Computed values

The As recoil in Al1 As1 (space group F-43m) (PKA coordinated by 4 Al, 144-atom supercell, 0 K, recoil direction [1 0.08 0.09], 55° from the direction to a bonded neighbor, impact parameter 1.5 Å with the Al atom 4.5 Å ahead, single trajectory, PKA energy 14.3 eV) was studied in r2SCAN molecular dynamics, where its potential energy relative to the perfect crystal at 6.74 fs equals 0.85 eV, its potential energy relative to the perfect crystal at 8.65 fs equals 1.31 eV, its potential energy relative to the perfect crystal at 12.59 fs equals 2.35 eV, its potential energy relative to the perfect crystal at 18.9 fs equals 3.72 eV, its potential energy relative to the perfect crystal at 28.21 fs equals 5.16 eV and its potential energy relative to the perfect crystal at 41.62 fs equals 7.47 eV. N on O's site next to Ti on Hf's site in monoclinic HfO2 (space group P21/c) (charge +2, spin 1/2, on the O site with 3 Hf at a mean 2.08 Å, about C1 symmetry, nucleus: Hf with 7 O at 2.06 to 2.26 Å, 3.1 Å from the atom with the most spin) was studied in PBEsol on HSE06 geometries, where its net unpaired spin inside the atomic Voronoi polyhedron equals 0.008 electrons. Within PBE0-D3(BJ)//ωB97X-D3(BJ), the reactant complex of the gas-phase oxidative addition Ir(Me-amd)(CO)2 + SiH2Cl2 → IrH(Me-amd)(SiHCl2)(CO)2 (singlet; Me-amd: N,N'-dimethylacetamidinate) (remark: not checked against measurements) is found to have an enthalpy minus the summed enthalpies of the isolated reactants, all at 298 K of -24.5 kJ mol⁻¹. The etch step H(g) → H (on its neighbour C), with the surface's C-C parted (the first reaction of H• near the C-C back bond of (*C)2(*CH)CH) on 2×1 dimer-reconstructed diamond(100) surface, one H per dimer atom (lateral cell area of 1.01 nm²) was studied in ωB97M-V//r2SCAN+rVV10 with a CCSD(T) cluster correction (remark: this method missed its lab check on barriers; another bond may react more easily; semilocal DFT tends to lower or remove radicals' barriers), where its Ea from the adsorbed state equals 1.68 eV, its energy of the transition state relative to the isolated reactants equals 1.68 eV, its energy barrier for the back reaction equals 0.88 eV and its overall barrier (largest rise from any state to a later one) equals 1.68 eV.